DFT (r2SCAN) run on C2 Si1 Ti3 (No. 194), interstitial Zn (Zn_i) diffusion finished: q_Bader(Zn) at the transition state = -0.67 e, Zn magnetic moment at the saddle point = 0 Bohr magnetons, saddle-point relaxation volume = 10.9 Å3, minimum Zn-Si distance at the transition state = 2.23 Å, minimum Zn-Ti distance at the transition state = 2.49 Å
rev-vdW-DF2 run on bond-breaking step that turns adsorbed SiH2N(CH3)2 into adsorbed SiHN(CH3)2 plus hydrogen adatom on Si/Ti-terminated Ti5Si3(0001) (remark: the program warned about an electronic state) finished: length of the breaking Si-H bond in the transition state = 2.01 Å, modulus of the imaginary harmonic frequency of the transition structure on a rigid slab = 531 cm⁻¹, net adsorbate charge at the transition state from Bader analysis = -1.05 e, ZPE correction to the forward barrier = -0.03 eV
HSE06 on r2SCAN geometries run on amorphous phase of In-Ga-Zn-O with 5:1:3 cation stoichiometry, H atom (neighbours In at 1.85 Å (which has 4 O); nearest O at 2.59 and 2.70 Å) at an O vacancy with one H 2.3 Å away (charge 0; as H on metal; the missing O was bonded to 3 In and 1 Zn; the metals nearest to the vacant site are In at 1.9 Å, In at 2.0 Å, In at 2.7 Å, Zn at 2.7 Å and In at 3.4 Å) (remark: not checked against measurements; a learned potential made the glass; the structure isn't a minimum in HSE06; this form is never the stable one in HSE06) finished: ¹H Fermi contact hyperfine coupling = 77 MHz, weakest principal hyperfine coupling to the hydrogen-1 nucleus = 75.0 MHz, principal hyperfine parameter Aii of ¹H (second largest in magnitude) = 76.2 MHz, principal value of A(¹H) with the largest magnitude = 79.9 MHz
transition-state theory on PBEsol with r2SCAN+rVV10's prefactor run on one Ir adatom at the triangular-microfaceted B step of the Au(111) surface (remark: the same calculation in r2SCAN+rVV10 missed its lab check on barriers; the adatom is metastable, as it's lower once it enters or rearranges the surface; functionals disagree on its spin) finished: single-path rate of adatom descent at the step via the hopping mechanism at 25 °C = 190 s⁻¹, single-path rate of adatom descent at the step via the hopping mechanism at 100 °C = 20000 s⁻¹, single-path rate of adatom descent at the step via the hopping mechanism at 250 °C = 3.9e+06 s⁻¹, single-path rate of adatom descent at the step via the hopping mechanism at 400 °C = 7.3e+07 s⁻¹
DFT-PBEsol run on α-cristobalite SiO2(101) with 4.9 single silanols per nm², band of the Mo-O stretch of O bonded to Mo and Si (mixed with the Si-O stretch of O bonded to Mo and Si; one mode per cell) at the reacting site after the step O-MoCl4* + AlMe3 → O-MoMeCl3* + AlMe2Cl (earlier: MoCl5 binds at O-H and loses Cl as HCl), 1.6 nm² cell (remark: the product may have lower forms) finished: mean bond length ⟨r⟩ of the stretching bonds = 1.797 Å
ωB97X-D3(BJ) run on In(CH3)3 + BBr3 → In(CH3)2Br + BBr2CH3 (gas-phase ligand exchange) finished: length of the first reactant's indium–carbon bond undergoing reaction = 2.15 Å, Mayer bond order of the reacting In-C bond in the first reactant = 1.03, atomic charge of In in the first reactant from Hirshfeld population analysis = 0.60 e, length of the boron–bromine bond that reacts in the second reactant = 1.89 Å, Mayer bond index for the B-Br bond that reacts in the second reactant = 1.38, Hirshfeld atomic charge q(B) in the second reactant = 0.09 e
r2SCAN+rVV10//rev-vdW-DF2 run on the reaction Si3H8* → SiH3SiH2SiH2* + H* on Si-terminated Mo3Si(110) precovered with 14.8 F per nm², 1.35 nm² cell (remark: the same calculation in rev-vdW-DF2 missed its lab check on clean surfaces' barriers; the layer has a lower arrangement that the search missed; the surface itself rearranges; counts from the reactant's rearranged layer; the top may be too high, as its layer is in a higher form than the reactant's; may include a further rebuilding of the surface; any barrier to entering the layer is left out) finished: transition-state energy relative to the gas-phase reactant = -0.02 eV
transition-state theory on r2SCAN+rVV10 run on rutile SnO2(110), hydroxylated with 4.7 terminal OH/nm² and 4.7 bridging OH/nm², reaction O-H* + Si2Cl6 → O-Si(SiCl3)Cl2* + HCl (first ligand exchange; SiCl3 = trichlorosilyl), 1.29 nm² cell (remark: this method missed its lab check on barriers; a barrierless path may exist; sensitive to the slab's thickness) finished: base-10 logarithm of the per-site rate (s⁻¹, per free site) of barrier crossing from the gas at 1 Torr and 100 °C = 0.2, base-10 logarithm of the per-site rate (s⁻¹, per free site) of barrier crossing from the gas at 1 Torr and 200 °C = 0.0, base-10 logarithm of the per-site rate (s⁻¹, per free site) of barrier crossing from the gas at 1 Torr and 300 °C = -0.1, base-10 logarithm of the per-site rate (s⁻¹, per free site) of barrier crossing from the gas at 1 Torr and 400 °C = -0.1, log10 of the rate coefficient in s⁻¹ for crossing the barrier out of the adsorbed state at 100 °C = 6.5, log10 of the rate coefficient in s⁻¹ for crossing the barrier out of the adsorbed state at 200 °C = 7.6
RPBE//rev-vdW-DF2 run on reaction NiCp(NO)* → Ni(NO)* + (Cp)* on Si-terminated NiSi2(111) precovered with 15.6 Ni per nm², 1.15 nm² cell (remark: the surface itself rearranges) finished: activation energy (Ea) relative to the adsorbed reactant state = 0.65 eV, transition-state energy relative to the gas-phase reactant = -0.20 eV
rev-vdW-DF2 run on Hf in place of one Si atom 1.6 Å below the Ni/Si-terminated NiSi(010) surface, axes b < a < c (remark: this method missed its lab check on pure metals; metastable, as a structure with a displaced host atom lies lower) finished: substitution energy of Hf for Si relative to bulk Hf and bulk Si = 0.33 eV, impurity segregation energy, E(this site) − E(same site type 5.0 Å deep) = -0.46 eV
DFT-PBEsol run on Ruddlesden-Popper phase Ba4Hf3O10, (001) film at +2% biaxial strain, space group Cmce, the ideal Ruddlesden-Popper cell's axes a ≤ b (remark: not checked against measurements; functionals give different space groups) finished: a-axis length = 4.241 Å, b = 4.241 Å, cell parameter along the c axis = 29.592 Å, V_cell/Z = 266.10 Å3, mean bridging-anion bond angle between neighbouring octahedra = 176.6 deg
ωB97M-V with measured sublimation enthalpies and rev-vdW-DF2's formation energy of the solid run on reaction TaH3Cp2(g) + 2 SiH4(g) → TaSi2(s) + 2 CpH(g) + 9/2 H2(g) (remark: this method missed its lab check) finished: 298 K reaction enthalpy = -0.66 eV
optB88-vdW on rev-vdW-DF2 geometries run on bare monoclinic ZrO2(001), ordered monolayer of the amine C10H6F17N (R-NH2 → RNH2*, R = 1H,1H,2H,2H-perfluorodecyl) (remark: this kind of calculation missed its lab check; at one density or more, includes a rearrangement of the surface) finished: most favourable monolayer density in terms of energy per molecule (of 1.86, 2.48 and 3.73) = 2.48 molecules/nm²
ωB97M-V/SMD//B3LYP-D4 with 12 explicit outer waters and a learned potential's vibrations run on the aqueous conversion of [La(C6H6O7)(H2O)7]⁺ (capped square antiprismatic, singlet, ligand bound by 2 carboxyl O, protonated at alcohol O and carboxyl O) to [La(C6H6O7)(H2O)6]⁺ (dodecahedral, singlet, ligand bound by 2 carboxyl O, protonated at alcohol O and carboxyl O), balanced by liquid water; ligand, in any protonation state: citrate (remark: not checked against measurements; unsure by about 10 kJ/mol) finished: standard-state Gibbs free energy change (25 °C) = 5.0 kJ/mol
DFT (r2SCAN) run on amorphous gallium-zinc oxide (1:5 Ga:Zn), O atom (bonded to 5 Zn; 2.47 Å from the defect) at an O vacancy (charge 0; the missing O was bonded to 4 Zn; nearest metals Zn at 1.6 Å, Zn at 1.7 Å, Zn at 1.9 Å, Zn at 2.4 Å and Zn at 3.1 Å) (remark: not checked against measurements; a learned potential made the glass; with the core hole its sign may differ) finished: O 1s binding energy shift in the initial-state approximation, relative to the O mean in the pristine film = -0.23 eV, initial-state ΔBE(O 1s) vs. the same atom without the defect = 0.04 eV
r2SCAN+rVV10 run on bare θ-TaN(0001), ending in Ta, surface Ta atom (bonded to 3 N, and to 2 Cl of the adsorbate; level with the adsorbate-free surface's top heavy atom) beside reacted MoO2Cl2 (split into ClMo (on Ta), 2 × O (on Ta) and Cl (on Ta)), coverage 1.12 per nm² (remark: the surface is metastable, as it has a lower form; other products may be lower) finished: shortest Ta–N bond length = 2.24 Å, Ta-N bond length (max) = 2.26 Å, d_min(Ta_surf–Cl_ads) = 2.54 Å, longest Ta–Cl bond length to the adsorbate = 2.62 Å
DFT (r2SCAN) run on amorphous phase of In-Ga-Zn-O with 1:1:4 cation stoichiometry, O atom (bonded to 1 In, 1 Ga and 1 Zn; 3.95 Å from the defect) at interstitial H (charge -1; as a hydroxyl; nearest metals Zn at 2.4 Å, Ga at 2.6 Å, Zn at 2.6 Å, Ga at 2.7 Å and Zn at 2.8 Å) (remark: such values missed their lab check; a learned potential made the glass; the structure isn't a minimum in HSE06; it may ionize in a larger cell; metals trap two of the electrons, and in HSE06 such forms are almost never as stable as charge +1; includes a lasting rearrangement of the glass) finished: nuclear quadrupole coupling constant C_Q of ¹⁷O = 3.84 MHz, asymmetry parameter η of the electric field gradient tensor = 0.68
B2GP-PLYP-D3(BJ)//ωB97X-D3(BJ) run on gaseous Se(tBu)2, name: bis(tert-butyl)selenium finished: ionization energy without geometry relaxation = 7.75 eV
RPBE//r2SCAN+rVV10 run on Ge(111), with one H on each top Ge atom, etch step (*Ge)GeH2(OH) + H2O(g) → *GeH + GeH2(OH)2(g) (H2O breaking the last Ge-Ge back bond), 1.25 nm² cell (remark: not checked against measurements) finished: E_ads of the reactant (negative if bound) = 0.02 eV, reaction energy ΔEr (free reactants → free products) = 0.05 eV, reaction energy from separated reactants to adsorbed products = 0.25 eV, desorption energy of the gas-phase product = -0.20 eV
DFT (LDA) run on a 4-layer stack of MoSi2N4 in AbBcBbA BcCaCcB CaAbAaC BcCaCcB stacking, sites lettered from the bottom, anions in capitals (remark: not checked against measurements; the LDA lacks long-range dispersion) finished: interlayer binding energy per unit area per interface = 9.08 meV/Å²
r2SCAN+rVV10 run on CF2 adsorbed on AlN(0001) with OH on 3/4 of the top Al atoms and H2O on the remaining 1/4, coverage 1.00 per nm², intact (remark: the slab has an unscreened polarization field; the surface is metastable, as it has a lower form; at best metastable, as a reacted form is lower in r2SCAN+rVV10) finished: d_min(C_ads···O_surf), nonbonded = 2.24 Å, largest Δr(C–F) upon adsorption = 0.014 Å
HSE06 on r2SCAN geometries run on amorphous In-Ga-Zn oxide (In:Ga:Zn = 3:1:1), In atom (bonded to 5 O; 3.63 Å from the defect) at interstitial H (charge +1; as a hydroxyl; nearest metals Ga at 2.4 Å, In at 2.6 Å, Ga at 2.6 Å, In at 2.9 Å and In at 2.9 Å) (remark: such values missed their lab check, which had only other elements; a learned potential made the glass) finished: ¹¹⁵In NQCC (C_Q) = 158 MHz
RPBE on rescaled PBEsol geometries run on Co (No. 225), free-standing [111] nanowire (d = 0.47 nm), 10 atoms per repeat, 300 K, current along the wire (remark: not checked against measurements; partly reconstructed from the ideal cut; a lower magnetic state may have been missed) finished: ballistic electrical conductance for a chemical potential shift of -0.2 eV = 2.82 G₀, ballistic electrical conductance for a chemical potential shift of -0.1 eV = 2.33 G₀, ballistic electrical conductance for a chemical potential shift of +0.1 eV = 2.79 G₀, ballistic electrical conductance for a chemical potential shift of +0.2 eV = 2.52 G₀
RPBE//rev-vdW-DF2 run on elementary step CHCHCCHCHCHCO* + * → CHCHCCHCHCHC* + O* on Rh(100) finished: activation energy (Ea) relative to the adsorbed reactant state = 1.49 eV
HSE06 (relaxed in HSE06) run on H at an O vacancy site in amorphous In Mg oxide with In and Mg in the atomic ratio 5:1, mean over sites, Fermi level at the conduction band minimum, against ½O2 and ½H2 (remark: a learned potential made the glass; not checked against measurements; only 6 of 12 sites gave a value; some of its traps are shallow in r2SCAN, and may ionise in a larger cell) finished: energy of formation for charge state -1 = 4.72 eV
r2SCAN-D4/SMD//B3LYP-D4 run on the aqueous cleavage of the Si-Si bond of SiH(SiH3)2-SiH3 (a cluster model of silicon) by HF2⁻, 4 further explicit waters, etchant at 1 mol/L, associative path (remark: this method missed its lab check; the change with temperature is unreliable) finished: common logarithm of the transition-state theory (TST) rate per bond per second in 1 molar etchant at 80 °C = -5.9
rev-vdW-DF2 on r2SCAN+rVV10 geometries run on amorphous InGaZnO4, one N2 molecule, at one cell's lowest site, centred 2.12 Å from the nearest atom of the undisturbed glass, closest contact N to Zn 2.06 Å (remark: not checked against measurements; a learned potential made the glass; bonds of the glass change) finished: energy of solution from the gas phase (negative if energetically favourable) = 1.29 eV
harmonic transition-state theory on rev-vdW-DF2 run on Al(C2H5)3* → Al(C2H5)2* + C2H5* step on a mixed Al/Co-terminated CoAl(110) slab carrying 4.4 co-adsorbed Cl per nm², 0.91 nm² cell (remark: this method missed its lab check on clean surfaces' barriers; the saddle has no imaginary mode on a rigid slab; the layer rearranges into a higher form than its reference, and a lower one may exist; may be too fast, as any rise to the separated fragments isn't counted) finished: log10 of the reactive uptake coefficient at 300 °C, excluding site blocking by the layer = -0.9
hybrid DFT (HSE06) run on oxygen vacancy near the a-Y2O3/a-SiO2 interface, 1.7 Å into the amorphous Y2O3 from interface 1, at a site bonded to 4 Y (remark: one site in one model; a metastable level; the glass itself may hold the carrier; not converged with the cell's size; a lower structure may be missing; this method missed its lab check; includes rebonding) finished: vertical charge transition level above the VBM of amorphous Y2O3 (charge +1 → +2) = 1.86 eV, ionic relaxation energy in charge state +2 after a vertical transition from charge state +1 = 2.62 eV, 1D configuration coordinate offset ΔQ, charge states +2/+1 = 21.4 amu^½ Å
r2SCAN+rVV10 run on wurtzite AlN with 12.5% Mg on the cation sublattice compensated by V_N on 4.17% of N sites, stress-free, one quasi-random Al42Mg6N46 cell, uniform polarization reversal through the layered hexagonal structure finished: spontaneous polarization Ps (half the switched charge along c) = 120.4 μC/cm2, mean anion–cation relative displacement = 1.128 Å, path-averaged dynamical charge of the anion = -2.98 e
r2SCAN+rVV10//rev-vdW-DF2 run on bond-breaking step that turns adsorbed CH2C(CH)NCCHN into adsorbed CH2C(C)NCCHN plus hydrogen adatom on Co/Si-terminated CoSi2(110) (remark: the same calculation in rev-vdW-DF2 missed its lab check) finished: activation energy (Ea) relative to the adsorbed reactant state = 1.58 eV
harmonic transition-state theory on rev-vdW-DF2 run on reaction Ir(EtCp)(cod)* + O* → Ir(cyclo[CH2CH2CHCHCH2CHCHCH])(EtCp)* + OH* on Ir(100), cod: 1,5-cyclooctadiene (remark: this method missed its lab check on barriers) finished: log10 of the forward reaction rate per site in s⁻¹ at unit coverages and 200 °C = 3.2, log10 of the forward reaction rate per site in s⁻¹ at unit coverages and 300 °C = 4.9, log10 of the forward reaction rate per site in s⁻¹ at unit coverages and 400 °C = 6.1